Calculated properties

bare Ru(0001) against amorphous Si₃N₄ having 4.3 NH₂ and 4.3 NH sites per nm², initial uptake of bis(2,4-dimethylpentadienyl)ruthenium with no inhibitor, precursor at 10 Pa; transition-state theory on rev-vdW-DF2//r2SCAN+rVV10 (no better than guessing on published processes) (remark: this method missed its lab check on sticking probabilities; first steps on ideal surfaces, not a film's selectivity; one patch of a glass that a learned potential made; the slab has a lower form; this approach missed its lab check on selectivity; uptake on Ru(0001) may be too high; uptake on Si3N4 may be too high); log10 uptake rate on Ru(0001) minus log10 uptake rate on Si₃N₄ at 150 °C 10.6; log10 uptake rate on Ru(0001) minus log10 uptake rate on Si₃N₄ at 250 °C 9.7; log10 uptake rate on Ru(0001) minus log10 uptake rate on Si₃N₄ at 350 °C 9.1